Computed values

[DFT-r2SCAN] Ir2 Ni1 in Immm: density = 18.82 g/cm³, energy above competing phases = 7 meV/atom, cohesive energy = 6.28 eV/atom, states at Fermi level = 1.02 per eV per atom